Q: What does r2SCAN+rVV10 give for the etch reaction GaF3(s) + CH3OH(g) → GaF2(OCH3)(g) + HF(g) of GaF₃ bulk (space group R-3c)?
A: The overall reaction energy per atom removed is 3.13 eV.

Task: estimate the r2SCAN+rVV10 result for the etch reaction Cu(s) + 2 HCl(g) + pyridine(g) → CuCl2(py)(g) + H2(g) (py = pyridine) of bulk Cu (space group Fm-3m).
Answer: overall reaction energy per atom removed 0.00 eV

Q: What does rev-vdW-DF2//r2SCAN+rVV10 give for the reaction Al* + 3 F* + Hacac(g) → Al vacancy + AlF2(acac)(g) + HF(g) at a top Al atom (originally bonded to 3 F and 3 O) on fluorinated α-Al2O3(0001), with 10.2 F per nm² (in a rebuilt form of the surface, 1.37 nm² cell) (remark: r2SCAN+rVV10 missed its lab check on which materials etch; the starting site has a lower form; the surface has many rebuilt forms, and lower ones may exist)?
A: The overall reaction energy per atom removed is 2.99 eV.

Task: estimate the RPBE//r2SCAN+rVV10 result for the etch reaction Co(s) + CO(g) → Co(CO)(g) of Co bulk crystal (space group P63/mmc) (remark: only r2SCAN+rVV10 has a lab check's verdict).
Answer: overall reaction energy per atom removed 2.51 eV

Task: estimate the rev-vdW-DF2//r2SCAN+rVV10 result for the reaction Al* + 3 F* + pyridine(g) → Al vacancy + AlF3(py)(g) (py = pyridine) at a top Al atom (originally bonded to 4 F and 2 O) on amorphous AlOF (1.39 nm² cell of a rebuilt version of the surface) (remark: not checked against measurements; one site of one small amorphous model).
Answer: overall reaction energy per atom removed 2.83 eV

Task: estimate the HSE06-D3(BJ)//r2SCAN+rVV10 result for the reaction Ca* + 2 Hacac(g) → Ca vacancy holding 2 H + Ca(acac)2(g) at a top Ca atom (originally bonded to 5 O) on clean CaO(100) surface (1.37 nm² surface cell) (remark: r2SCAN+rVV10 missed its lab check on which materials etch).
Answer: overall reaction energy per atom removed -0.32 eV

Task: estimate the rev-vdW-DF2//r2SCAN+rVV10 result for the reaction Zr* + 4 F* + CO(g) → Zr vacancy + ZrF4(CO)(g) at a top Zr atom (originally bonded to already come out onto the surface, 6.4 Å from its site, and has 6 F) on fluorinated monoclinic ZrO2(-111), with 18.0 F per nm² (in a rebuilt form of the surface, 1.33 nm² cell) (remark: not checked against measurements; the surface has many rebuilt forms, and lower ones may exist; the surface is metastable, as it has a lower form).
Answer: overall reaction energy per atom removed 1.74 eV

Task: estimate the ωB97M-V//r2SCAN+rVV10 result for the reaction In* + 3 F* + pyridine(g) → In vacancy + InF3(py)(g) (py = pyridine) at a top In atom (originally bonded to 6 F) on (011̄2) facet of InF₃ (1.17 nm² surface cell) (remark: not checked against measurements).
Answer: overall reaction energy per atom removed 3.24 eV

Task: estimate the ωB97M-V//r2SCAN+rVV10 result for the etch reaction CoCl2(s) + DME(g) → CoCl2(DME)(g) (DME = 1,2-dimethoxyethane) of CoCl₂ bulk (space group R-3m) (remark: only r2SCAN+rVV10 has a lab check's verdict).
Answer: overall reaction energy per atom removed 0.87 eV

Q: What does HSE06-D3(BJ)//r2SCAN+rVV10 give for the reaction Zn* + 2 F* + Hhfac(g) → Zn vacancy + ZnF(hfac)(g) + HF(g) at a top Zn atom (originally bonded to 5 F) on (110) facet of ZnF₂ (1.65 nm² surface cell) (remark: r2SCAN+rVV10 missed its lab check on which materials etch)?
A: The overall reaction energy per atom removed is 3.06 eV.

Q: What does ωB97M-V//r2SCAN+rVV10 give for the reaction In* + 3 F* + 2 Sn(acac)2(g) → In vacancy + InF(acac)2(g) + 2 SnF(acac)(g) at a top In atom (originally bonded to 3 O and 3 F) on F-covered bixbyite In₂O₃(111) with 3.4 F atoms per nm² (1.78 nm² surface cell) (remark: r2SCAN+rVV10 missed its lab check on which materials etch)?
A: The overall reaction energy per atom removed is 4.96 eV.

Task: estimate the r2SCAN+rVV10 result for the reaction Hf* + 4 Cl* + 3 Hhfac(g) → Hf vacancy + HfCl(hfac)3(g) + 3 HCl(g) at a top Hf atom (originally bonded to 4 O and 3 Cl) on chlorinated monoclinic HfO2(-111), with 9.2 Cl per nm² (1.31 nm² cell) (remark: this method missed its lab check on which materials etch; includes the strain of a crowded layer; may include a rearrangement of the surface).
Answer: overall reaction energy per atom removed 0.45 eV

Q: What does ωB97M-V//r2SCAN+rVV10 give for the reaction Hf* + 4 F* + 2 HBr(g) → HfF2Br2(g) + 2 HF(g) at the added Hf atom (originally bonded to 6 F) on HfF4(100) with one added HfF4 unit (1.52 nm² cell) (remark: r2SCAN+rVV10 missed its lab check on which materials etch)?
A: The overall reaction energy per atom removed is 2.53 eV.

Task: estimate the ωB97M-V//r2SCAN+rVV10 result for the etch reaction AlF3(s) + PMe3(g) → AlF3(PMe3)(g) of bulk AlF3 (space group R-3c) (remark: only r2SCAN+rVV10 has a lab check's verdict).
Answer: overall reaction energy per atom removed 1.72 eV

Q: What does HSE06-D3(BJ)//r2SCAN+rVV10 give for the reaction Zr* + 4 F* + 4 CF3COOH(g) → Zr vacancy + Zr(CF3COO)4(g) + 4 HF(g) at a top Zr atom (originally bonded to 6 F) on β-ZrF4(100) (1.54 nm² cell) (remark: r2SCAN+rVV10 missed its lab check on which materials etch)?
A: The overall reaction energy per atom removed is 3.99 eV.

Q: What does r2SCAN+rVV10 give for the reaction Ga* + 3 F* + 2 H2(g) → Ga vacancy + GaH2F(g) + 2 HF(g) at a top Ga atom (originally bonded to 3 F and 2 O) on F-terminated β-Ga₂O₃(010) (11.6 F/nm²) (1.37 nm² surface cell) (remark: this method missed its lab check on which materials etch; the surface is metastable, as it has a lower form)?
A: The overall reaction energy per atom removed is 6.02 eV.

Task: estimate the HSE06-D3(BJ)//r2SCAN+rVV10 result for the etch reaction ZnCl2(s) + PMe3(g) → ZnCl2(PMe3)(g) of ZnCl₂ bulk (space group Pna21) (remark: only r2SCAN+rVV10 has a lab check's verdict).
Answer: overall reaction energy per atom removed 0.48 eV

Q: What does rev-vdW-DF2//r2SCAN+rVV10 give for the reaction Ru* + Hacac(g) → Ru(acac)(g) + 0.5 H2(g) at the added Ru atom (originally bonded to 3 Ru) on Ru(0001) with an adatom (1.57 nm² surface cell) (remark: not checked against measurements; another spin state is close in energy; its electronic state is in doubt)?
A: The overall reaction energy per atom removed is 3.51 eV.

Q: What does HSE06-D3(BJ)//r2SCAN+rVV10 give for the reaction La* + 3 F* + 3 Sn(acac)2(g) → La vacancy + La(acac)3(g) + 3 SnF(acac)(g) at a top La atom (originally bonded to 9 F) on (0001) facet of LaF₃ (1.33 nm² surface cell) (remark: r2SCAN+rVV10 missed its lab check on which materials etch)?
A: The overall reaction energy per atom removed is 4.37 eV.

Task: estimate the rev-vdW-DF2//r2SCAN+rVV10 result for the reaction Y* + 3 F* + Hhfac(g) → Y vacancy + YF2(hfac)(g) + HF(g) at a top Y atom (originally bonded to 3 O and 3 F) on F-covered bixbyite Y₂O₃(111) with 3.1 F atoms per nm² (1.94 nm² surface cell) (remark: r2SCAN+rVV10 missed its lab check on which materials etch).
Answer: overall reaction energy per atom removed 7.14 eV

Q: What does RPBE//r2SCAN+rVV10 give for the reaction Zn* + 2 F* + C2H6(g) → Zn vacancy + ZnF(C2H5)(g) + HF(g) at a top Zn atom (originally bonded to 4 F and 1 O) on F-terminated wurtzite ZnO(101̄0) with 11.9 F/nm² (1.34 nm² surface cell) (remark: r2SCAN+rVV10 missed its lab check on which materials etch; the surface is metastable, as it has a lower form)?
A: The overall reaction energy per atom removed is 2.08 eV.

Q: What does rev-vdW-DF2//r2SCAN+rVV10 give for the reaction Sc* + 3 F* + 3 Sn(acac)2(g) → Sc vacancy + Sc(acac)3(g) + 3 SnF(acac)(g) at a top Sc atom (originally bonded to 5 F) on ScF3(100) at its fivefold site (1.62 nm² cell) (remark: r2SCAN+rVV10 missed its lab check on which materials etch; the vacancy's form may be peculiar to r2SCAN+rVV10)?
A: The overall reaction energy per atom removed is 3.28 eV.

Q: What does rev-vdW-DF2//r2SCAN+rVV10 give for the reaction Ni* + 2 Cl* + SMe2(g) → Ni vacancy + NiCl2(SMe2)(g) at a top Ni atom (originally bonded to 5 Cl) on (101̄4) facet of NiCl₂ (1.44 nm² surface cell) (remark: not checked against measurements)?
A: The overall reaction energy per atom removed is 1.68 eV.

Q: What does ωB97M-V//r2SCAN+rVV10 give for the reaction Sn* + 4 F* + 4 Hhfac(g) → Sn vacancy + Sn(hfac)4(g) + 4 HF(g) at a top Sn atom (originally bonded to 6 F) on (001) facet of SnF₄ (1.65 nm² surface cell) (remark: r2SCAN+rVV10 missed its lab check on which materials etch)?
A: The overall reaction energy per atom removed is 3.83 eV.

Q: What does RPBE//r2SCAN+rVV10 give for the etch reaction MnCl2(s) + NH3(g) → MnCl2(NH3)(g) of bulk MnCl2 (space group R-3m) (remark: only r2SCAN+rVV10 has a lab check's verdict)?
A: The overall reaction energy per atom removed is 0.09 eV.

Task: estimate the RPBE//r2SCAN+rVV10 result for the etch reaction ZrF4(s) + 2 CH3OH(g) → ZrF2(OCH3)2(g) + 2 HF(g) of ZrF₄ bulk (space group C2/c) (remark: only r2SCAN+rVV10 has a lab check's verdict).
Answer: overall reaction energy per atom removed 1.30 eV

Q: What does r2SCAN+rVV10 give for the etch reaction CdF2(s) + 2 Hhfac(g) → Cd(hfac)2(g) + 2 HF(g) of CdF₂ bulk (space group Fm-3m)?
A: The overall reaction energy per atom removed is 2.14 eV.

Task: estimate the r2SCAN+rVV10 result for the etch reaction MgO(s) + 2 Htfac(g) → Mg(tfac)2(g) + H2O(g) (tfac = trifluoroacetylacetonate) of MgO bulk (space group Fm-3m).
Answer: overall reaction energy per atom removed 0.24 eV

Task: estimate the ωB97M-V//r2SCAN+rVV10 result for the etch reaction LaCl3(s) + 2 CO(g) → LaCl3(CO)2(g) of LaCl₃ bulk (space group P63/m) (remark: only r2SCAN+rVV10 has a lab check's verdict).
Answer: overall reaction energy per atom removed 2.90 eV

Q: What does RPBE//r2SCAN+rVV10 give for the reaction Y* + 3 F* + SiCl4(g) → Y vacancy + YF2Cl(g) + SiFCl3(g) at a top Y atom (originally bonded to 8 F) on YF3(010) (1.66 nm² cell) (remark: r2SCAN+rVV10 missed its lab check on which materials etch)?
A: The overall reaction energy per atom removed is 3.10 eV.

Q: What does ωB97M-V//r2SCAN+rVV10 give for the etch reaction SrF2(s) + CH4(g) → SrF(CH3)(g) + HF(g) of bulk SrF2 (space group Fm-3m) (remark: only r2SCAN+rVV10 has a lab check's verdict)?
A: The overall reaction energy per atom removed is 7.35 eV.

Q: What does r2SCAN+rVV10 give for the reaction Pb* + 2 F* + Hacac(g) → Pb vacancy + PbF(acac)(g) + HF(g) at a top Pb atom (originally bonded to 7 F) on PbF₂(111) in the β phase (1.35 nm² surface cell) (remark: this method missed its lab check on which materials etch; the vacancy's form may be peculiar to r2SCAN+rVV10)?
A: The overall reaction energy per atom removed is 2.45 eV.